LaAu<sub>2</sub>Li<sub>2</sub> (space group I4/mmm, no. 139), (001) plane strained biaxially by +1.6% | WC | density of states within about 0.2 eV of the Fermi level: 0.487 states/eV per atom
KInBiH (space group P3m1, no. 156) | HSE06 | calculated smallest direct gap: 0.492 eV
LaYSbBi (space group R3m, no. 160) | HSE06 | formation energy: -1.34 eV/atom
Ru3Al2Si (space group Cmmm), +3% biaxial strain in the (100) plane | optB86b-vdW | density of states within about 0.2 eV of the Fermi level: 0.610 states/eV per atom